DFT results

Formula & Space group & Case & Theory & Strain averaged over the two transverse directions [%] \\
\hline
NbW$_3$Se$_7$Te & No. 156 & -1.5% uniaxial strain along [1-100] & r²SCAN+D3(BJ) & 0.342 \\
Ta2Ir & I4/mmm & +2% uniaxial strain along [001] & DFT (r2SCAN) & -0.744 \\
hexagonal hafnium diboride & - & +3% uniaxial strain along [0001] & DFT (r2SCAN) & -0.490 \\
CsNaCd$_2$Sb$_2$ & No. 164 & +1.5% uniaxial strain along [1-100] & DFT (r2SCAN) & -0.510 \\
AgCu$_8$ & No. 162 & +1% uniaxial strain along [1-100] & DFT (r2SCAN) & -0.306 \\
GeBi$_2$Te$_4$ & No. 166 & -3.6% uniaxial strain along [11-20] & r²SCAN+rVV10 & 1.128 \\
ScNi$_3$Ga$_2$ & No. 194 & -1% uniaxial strain along [0001] & DFT (r2SCAN) & 0.233 \\
CsCd$_4$Bi$_3$ & No. 123 & -1.2% uniaxial strain along [110] & DFT (r2SCAN) & 0.499 \\